Calculated properties

With r2SCAN+rVV10, we obtain for La6As2N (space group P21/c) a ΔHf of -1.12 eV per atom.
Calculations on Co5Zn (space group C2/m) with r²SCAN yield a ΔHf of 0.03 eV per atom.
With r²SCAN, we obtain for monoclinic PdAu2 (space group C2/m) a ΔHf of -0.10 eV per atom.
Calculations on rhombohedral Ag6PdBr12 (space group R-3) with r2SCAN+rVV10 yield a ΔHf of -0.35 eV per atom.